Computed values

At the HISS level, the RbAgH₂Br₄ (010) surface (space group I222, orthorhombic) (d_slab = 12.1 Å) shows a theoretical smallest direct gap of 4.956 eV.

At the hybrid DFT (HSE06) level, ordered Zr₀.₅Ti₀.₅PtSi (space group R3m, rhombohedral) shows a theoretical smallest direct gap of 2.123 eV and a hole effective mass (harmonic mean over directions) of 0.552 m_e.

According to optB88-vdW, BaAgSbSe₃ (space group P2₁/m, monoclinic) has a theoretical smallest direct gap of 0.826 eV.

According to DFT (PBEsol), the ordered CdS₀.₆Te₀.₄ (100) surface (space group Imm2, orthorhombic) (d_slab = 6.5 Å) has a theoretical smallest direct gap of 1.663 eV.

According to hybrid DFT (HSE06), the (100) surface of Be4CdTe5 (space group I-4m2) (8.1 Å film) has a theoretical smallest direct gap of 2.606 eV.

At the hybrid DFT (HSE06) level, the ordered Si₁.₅Ge₀.₅C (100) surface (space group Pmn2₁, orthorhombic) (d_slab = 7.8 Å) shows a theoretical smallest direct gap of 0.880 eV.

At the r2SCAN+D3(BJ) level, ZrTeS4 (space group C2/m) shows a theoretical smallest direct gap of 1.076 eV.

According to DFT (PBEsol), the (100) surface of Mg2ZnS2Se (space group Cmc21) (6.0 Å film) has a theoretical smallest direct gap of 2.727 eV.